Calculated properties

SevenNet-l3i5 (machine-learned potential) gives AgHgLi$_{6}$ intermetallic [P4/mmm] a formation energy referenced to the Fm$\bar{3}$m phases of HgLi$_{3}$ and AgLi$_{3}$ of 6.532 meV atom⁻¹.
DFT-PBE predicts that Ag$_{3}$HgLi$_{12}$ intermetallic [Pm$\bar{3}$m] (remark: doubtful) has a formation energy referenced to the Fm$\bar{3}$m phases of HgLi$_{3}$ and AgLi$_{3}$ of 4.935 meV atom⁻¹.